| Formula | Symmetry | System | Method | Remark | Result |
|---|---|---|---|---|---|
| Cu | Fm-3m, cubic | constant hydrostatic P = −2 GPa, (111)[11-2] shear, other σij relaxed, stress and strain referenced to the state under P alone | r²SCAN | - | frequency of the softest non-translational phonon mode in a small supercell under 10.5% shear strain (negative values denote imaginary modes) 2.23 THz |
| GaN | P63mc | wurtzite structure, in shear on (11-22) along [11-2-3], other stresses relaxed | r²SCAN | - | frequency of the softest non-translational phonon mode in a small supercell under 21% shear strain (negative values denote imaginary modes) 3.35 THz |
| Al | Fm-3m, cubic | tensile axis [100], superimposed isotropic tension held at 2 GPa, remaining stresses relaxed, with the hydrostatically expanded crystal as the stress and strain reference | r²SCAN | past the first instability in r2SCAN | lowest vibrational frequency of a small supercell strained 20% in tension (rigid translations removed, imaginary shown as negative) -1.29 THz; lowest vibrational frequency of a small supercell strained 22.5% in tension (rigid translations removed, imaginary shown as negative) -1.87 THz; lowest vibrational frequency of a small supercell strained 25% in tension (rigid translations removed, imaginary shown as negative) -2.26 THz |
| C | Fd-3m | in biaxial tension in (100), equal strains in the plane, free along its normal | r²SCAN | - | lowest vibrational frequency of a small supercell biaxially strained by 20% (rigid translations removed, imaginary shown as negative) 12.15 THz |
| NiSi | Pnma, orthorhombic | MnP-type, b < a < c, equibiaxial tensile strain in the (010) plane, relaxed along the plane normal | r²SCAN | - | lowest vibrational frequency of a small supercell biaxially strained by 2.5% (rigid translations removed, imaginary shown as negative) 3.65 THz |
| InP | F-43m | in uniaxial strain normal to (100), lateral lattice held | r²SCAN | - | lowest vibrational frequency of a small supercell strained 33% in tension (rigid translations removed, imaginary shown as negative) 0.44 THz |
| Ir | Fm-3m, cubic | tensile axis ∥ [110], all other σij = 0 | r²SCAN | - | lowest vibrational frequency of a small supercell strained 5% in tension (rigid translations removed, imaginary shown as negative) 2.03 THz; lowest vibrational frequency of a small supercell strained 7.5% in tension (rigid translations removed, imaginary shown as negative) -0.14 THz |
| WSi2 | I4/mmm, tetragonal | C11b structure, uniaxial compression along [110], all other stress components relaxed | r²SCAN | - | minimum phonon frequency over q-points commensurate with a small supercell at a compressive strain of 10% (excluding acoustic modes at Γ, imaginary given as negative) 3.53 THz; minimum phonon frequency over q-points commensurate with a small supercell at a compressive strain of 14% (excluding acoustic modes at Γ, imaginary given as negative) 0.51 THz |
| CaF2 | Fm-3m, cubic | fluorite, sheared on the (111) plane in the [11-2] direction, all other stresses relaxed to zero | r²SCAN | past the first instability in r2SCAN | frequency of the softest non-translational phonon mode in a small supercell under 17.5% shear strain (negative values denote imaginary modes) -1.34 THz; frequency of the softest non-translational phonon mode in a small supercell under 21% shear strain (negative values denote imaginary modes) -2.68 THz; frequency of the softest non-translational phonon mode in a small supercell under 24.5% shear strain (negative values denote imaginary modes) -3.48 THz |
| LiNbO3 | R3c, rhombohedral | LiNbO3-type crystal, [2-1-13] tensile test, cell otherwise free to relax | r²SCAN | - | lowest phonon frequency (of the zone-centre optical modes, negative if imaginary, at 7.5% tensile strain) 4.36 THz |
| MoSi2 | I4/mmm | C11b structure, in compression along [100], other stresses relaxed | r²SCAN | past the first instability in r2SCAN | minimum phonon frequency over q-points commensurate with a small supercell at a compressive strain of 12% (excluding acoustic modes at Γ, imaginary given as negative) -3.40 THz; minimum phonon frequency over q-points commensurate with a small supercell at a compressive strain of 14% (excluding acoustic modes at Γ, imaginary given as negative) -5.49 THz |
| CoSi2 | Fm-3m, cubic | fluorite structure, [111] tension at a constant hydrostatic pressure of 4 GPa, other stress components relaxed, stress and strain relative to the hydrostatic state | r²SCAN | the structure may change to another form before the highest stress | lowest vibrational frequency of a small supercell strained 17.5% in tension (rigid translations removed, imaginary shown as negative) 2.49 THz; lowest vibrational frequency of a small supercell strained 22.5% in tension (rigid translations removed, imaginary shown as negative) 1.01 THz |